First-principles data

crystal; space group; functional; mass that the first step takes up as S [%]
NiP; Pbca, No. 61; r2SCAN; 35.8
Pd6Sn2Ge; Pnma; r2SCAN; 13.5
Co2GeSi; P21; r2SCAN; 19.6